{"compound": "Na3YSc2Te6", "space_group": "No. 12", "method": "r²SCAN+rVV10", "energy separation ΔE to the next valence band [eV]": 0.00}
{"compound": "BaLaBr5", "space_group": "No. 15", "method": "r²SCAN+rVV10", "energy separation ΔE to the next valence band [eV]": 0.25}
{"compound": "C20H30Li2N2O12", "space_group": "No. 2", "method": "r²SCAN+rVV10", "energy separation ΔE to the next valence band [eV]": 0.99}
{"compound": "Rb2MgTe2", "space_group": "No. 72", "method": "r²SCAN+rVV10", "energy separation ΔE to the next valence band [eV]": 0.17}
{"compound": "NaAl(SeO4)2", "space_group": "C2/m", "method": "DFT-r2SCAN", "energy separation ΔE to the next valence band [eV]": 0.28}
{"compound": "InTa(PO4)2", "space_group": "No. 12", "method": "DFT-r2SCAN", "energy separation ΔE to the next valence band [eV]": 0.98}
{"compound": "Tl2Sc2TeS6", "space_group": "No. 12", "method": "r²SCAN+rVV10", "energy separation ΔE to the next valence band [eV]": 0.21}
{"compound": "(H3O)HSO4", "space_group": "No. 19", "method": "r²SCAN+rVV10", "energy separation ΔE to the next valence band [eV]": 0.00}